DFT results

| formula | space group | case | theory | remark | result |
|---|---|---|---|---|---|
| alpha-gallium oxide | R3̄c, no. 167 | hydrogen interstitial, BTE-RTA, T = 300 K, q = +1, n_def = 1e20 cm⁻³, carrier-phonon scattering not included | HSE06 (partly with r2SCAN force constants) + T-matrix and Boltzmann transport | the same calculation in r2SCAN missed its lab check on dopants that give free carriers; the defect's scattering is probably a little low | phonon frequency at 50% thermal conductivity accumulation 2.5 THz; mean free path below which phonons carry 50% of the heat 58 nm |
| GaAs | F-43m | in compression along [100], other stresses relaxed | DFT-r2SCAN | - | compressive load per unit instantaneous area at 12% axial shortening 7.93 GPa; compressive load per unit instantaneous area at 14% axial shortening 8.67 GPa; compressive load per unit instantaneous area at 16% axial shortening 9.24 GPa; compressive load per unit instantaneous area at 18% axial shortening 9.49 GPa; compressive load per unit instantaneous area at 20% axial shortening 9.64 GPa; compressive load per unit instantaneous area at 22% axial shortening 9.54 GPa |
| H-covered Ge(001)-2×1 | - | reaction H* + H* → H2(g) (recombinative desorption) at the two atoms of one dimer (Ge-H and Ge-H), 2.56 nm² cell | RPBE//r2SCAN+rVV10 | r2SCAN+rVV10 missed its lab check on barriers | forward activation energy 1.91 eV; barrier for the back reaction of the adsorbed products 1.03 eV |
| (110) surface of molybdenum with a 2×1 superstructure of oxygen in threefold hollows at half-monolayer coverage | - | N atom (bonded to 2 C and Hf, and to 2 Mo of the surface) of intact adsorbed Hf(NMe2)4, surface coverage 0.89 nm⁻² | r2SCAN ΔSCF on r2SCAN+rVV10 geometries | its lab check passed, but had no case like this; partly dissociated, with a bond stretched by over 18%; at best metastable, as a reacted form is lower | N 1s core-level binding energy (CLBE, Fermi-level reference, aligned to one measured peak) 398.41 eV |
| Si(100)-2×1 slab with the dangling bond of every dimer atom saturated by one H | - | reaction Si-H* + AlMe2(OiPr) → Si-Me* + AlHMe(OiPr) (ligand's swap with surface hydrogen), simulation box cross-sectional area: 1.18 nm2 | r2SCAN+rVV10 | its k-points omit Γ, so the gap may be too wide | vacuum-referenced LUMO level of the slab after the step and desorption of any gaseous product -3.41 eV |
| elementary step BH₂Cl* + * → BH₂* + Cl* on W(110) | - | - | RPBE//rev-vdW-DF2 | not checked against measurements | surface reaction energy ΔE, each adsorbate in its own cell -0.73 eV |
| hydrogenated amorphous silicon carbonitride (SiCN:H) with 39% H (modelled as Si36N22C28H54) | - | reaction Si-N + H2S → Si-SH + H-N of one molecule with one Si-N bond, at one 1.81 Å bond picked as typical, with the attacked Si bonded to 1 H, 1 N and 2 C, and the leaving N to 3 Si at angles of 109° and 123° to the bond | rev-vdW-DF2 on r2SCAN+rVV10 geometries | barely checked against measurements; the glass is a bond-switching model; probably about 0.2 eV too low, to judge by coupled cluster on molecules | reaction barrier measured from the molecule's most stable state beside the bond 1.12 eV |
| a free-standing (110) film of 16 cation layers cut from polar orthorhombic (Pca21) HfO2 | - | polar axis c, bare | PBEsol on r2SCAN+rVV10 geometries | not checked against measurements | E_surf (mean of both faces) 1.68 J/m²; total energy relative to the bulk m-phase (P21/c) 299.6 meV per cation; parent bulk phase energy with the monoclinic (P21/c) bulk set to zero 60.0 meV per cation; magnitude of the vacuum potential step across the slab 0.02 eV |
| isolated H⁰–Mg⁰ atom pair | - | lowest state found, E(AB) − E(A) − E(B) | scalar-relativistic r2SCAN | not checked against measurements | two-body interaction energy at 0.25 Å separation 199.4 eV; two-body interaction energy at 0.3 Å separation 134.9 eV; two-body interaction energy at 0.35 Å separation 95.92 eV; two-body interaction energy at 0.4 Å separation 71.31 eV; two-body interaction energy at 0.45 Å separation 55.03 eV; two-body interaction energy at 0.5 Å separation 43.71 eV |
| oxygen interstitial defect in amorphous In-Ga-Zn oxide of metal composition In:Ga:Zn = 4:1:1 | - | at a site where it rests at charge 0 as a peroxide ion, with O bonded to Ga at 1.89 Å, In at 2.26 Å, and O bonded to Zn at 1.98 Å, In at 2.21 Å, Ga at 2.21 Å, Fermi level at the conduction band minimum, against ½O2 | HISS | a learned potential made the glass; not checked against measurements, and a related check on crystals missed; one site in one model | E_f (q = 0) 1.07 eV |
| one Sn atom on free-standing monolayer h-BN with a six-atom hole (one ring) | - | - | r2SCAN+rVV10 | this method missed its lab check | binding strength at the deepest site, measured from the isolated atom (positive if bound) 5.61 eV; transition-state energy relative to the isolated atom, for passage through the sheet -5.60 eV; energy at the most stable site relative to bulk Sn -2.22 eV; saddle-point energy for Sn permeation through the sheet, relative to bulk Sn -2.21 eV; most favorable site energy, adatom on the perfect sheet as reference -5.05 eV; ETS for penetration vs. adatom on the pristine sheet -5.04 eV |
| amorphous InGaZnO4 of low density (4.75 g/cm³) | - | O atom (bonded to 1 In and 2 Ga; 3.45 Å from the defect) at interstitial H (charge -1; as a hydroxyl; nearest metals In at 2.5 Å, Zn at 2.5 Å, In at 2.8 Å, Ga at 2.9 Å and In at 3.0 Å) | DFT-r2SCAN | such values missed their lab check; a learned potential made the glass; metals trap two of the electrons, and in HSE06 such forms are almost never as stable as charge +1 | C_Q(¹⁷O) 5.21 MHz; EFG tensor asymmetry 0.45 |
| O-deficient site (V_O) with added S close to the a-HfO₂/a-In₂O₃ interface | - | 2.0 Å into the a-HfO₂ from interface 1 | DFT-r2SCAN | one site in one model; a lower structure may be missing; not checked against measurements | passivation reaction energy (negative if exothermic) exchanging atoms with orthorhombic S8 (Fermi level at mid-gap of amorphous In2O3) -0.96 eV; energy change on passivating with H₂S and liberating H₂ (negative if exothermic), EF at mid-gap of amorphous In₂O₃ -0.67 eV |
| GeH(GeH₃)⁻(g) → GeH⁻(g) + GeH₃(g) | - | - | ωB97M-V//ωB97X-D3(BJ) | not checked against measurements | ΔE_diss(0 K) 2.76 eV |
| gas-phase reaction SbMe2(nPr) → SbMe2 + nPr | - | - | a collision-limit estimate on r2SCAN-D4//PBE0-D3(BJ) | not checked against measurements | log10 of an upper bound on the high-pressure rate constant in s⁻¹ at 200 °C -4.0; log10 of an upper bound on the high-pressure rate constant in s⁻¹ at 300 °C 0.1; log10 of an upper bound on the high-pressure rate constant in s⁻¹ at 400 °C 3.0 |
| elementary step CH₃CH(CH₃)O* + * → CH₃C(CH₃)O* + H* on Rh(111) | - | - | harmonic transition-state theory on r2SCAN+rVV10//rev-vdW-DF2 | the same calculation in rev-vdW-DF2 missed its lab check on barriers; the slab's lower magnetic state isn't used | log10 of the rate constant of the forward reaction in s⁻¹ at 200 °C 8.1; log10 of the rate constant of the forward reaction in s⁻¹ at 300 °C 8.9; log10 of the rate constant of the forward reaction in s⁻¹ at 400 °C 9.5; common logarithm of the rate constant of the back reaction in s⁻¹ per site, at 300 °C and unit coverages 6.5 |
| gaseous CFClI | - | name: chlorofluoroiodomethyl radical | PBE0-D3(BJ)//ωB97X-D3(BJ) | not checked against measurements | vertical IE 8.68 eV; vertical EA 0.82 eV; EA_adiab 2.14 eV; vertical electron detachment energy of the anion 3.22 eV |
| Cs single atom on freestanding graphene with a V6 hole (one C6 ring removed) edged by 6 substitutional O atoms | - | saddle-point geometry for through-sheet diffusion | r2SCAN+rVV10 | the spin state depends on the k-mesh | μ_Cs (Hirshfeld) 0.00 μ_B; M_tot 0.64 μ_B |
| intermediate in the aqueous cleavage of the Ti-N bond of Ti(OH)3-NHTi(OH)3 (a cluster model of the oxidised surface of a nitride of Ti) by NH3 | - | 3 further explicit waters, etchant at 1 mol/L, a path on which the metal first binds the new group; at this point: with the bond whole and a new group other than water on the metal | B3LYP-D4/C-PCM | - | Ti–N(leaving group) distance 2.151 Å |
| bare Ru(0001) | - | reaction BuPO3H2 → O2P(OH)Bu* + H* (by O-H scission; BuPO3H2 = butylphosphonic acid), 1.01 nm² cell | rev-vdW-DF2//r2SCAN+rVV10 | not checked against measurements | reaction energy with the products still adsorbed, referenced to the separated reactants -2.42 eV |
| gaseous GaH2F | - | - | rev-vdW-DF2//r2SCAN+rVV10 | only r2SCAN+rVV10 has a lab check's verdict | energy of dimerization per dimer, negative for a bound dimer -1.53 eV |
| gaseous SnMe3(OH) | - | name: hydroxotrimethyltin | ωB97X-D3(BJ) | - | zero point energy (ZPE) 3.301 eV |
| amorphous TiO₂ surface bearing 4.1 OH groups per nm² | - | reaction O-[C3H9Si]* + Ti(NMe2)4 → O-Ti(NMe2)3* + [C3H9Si]NMe2 (Ti(NMe2)4 = tetrakis(dimethylamido)titanium) at a full inhibitor layer of (dimethylamino)trimethylsilane (bound by SiMe3(NMe2) + H* → SiC3H9* + C2H7N; 3.4 per nm²), A = 1.46 nm², P = 10 Pa | transition-state theory on rev-vdW-DF2//r2SCAN+rVV10 | not checked against measurements; an unconfirmed saddle; one patch of a glass that a learned potential made; the separated products may be too high; with estimated vibrations | log10(r_net / s⁻¹) per site at 150 °C, competing reactions neglected -31.4; log10(r_net / s⁻¹) per site at 250 °C, competing reactions neglected -26.8; log10(r_net / s⁻¹) per site at 350 °C, competing reactions neglected -23.7 |
| reaction AlH3(N(CH3)3)* → AlH3* + N(CH3)3* on Al/Ni-terminated NiAl(110) precovered with 4.3 CO per nm² | - | slab area 0.94 × 10⁻¹⁴ cm² per cell | RPBE//rev-vdW-DF2 | - | barrier height from the adsorbed reactant to the transition state 0.73 eV; transition-state energy relative to the gas-phase reactant -0.11 eV |